When Mn5IrSn2 (P4/mmm) is calculated with DFT-r2SCAN, the largest atomic moment is 3.98 μB, the magnetisation is 0.00 T, the size of the spin polarisation at Fermi level is 0.0 % and the lead of parallel spins over the best other order is -153 meV per magnetic atom.
When In3RbAs3 (Pm-3n) is calculated with the learned potential PET-MAD, at its own relaxed structure and not DFT's, the volume in a learned potential, at its own relaxed structure is 31.51 Å³ per atom, the formation energy in a learned potential, at its own relaxed structures is -0.357 eV per atom and the energy above rivals in a learned potential, at its own relaxed structures is 105 meV per atom.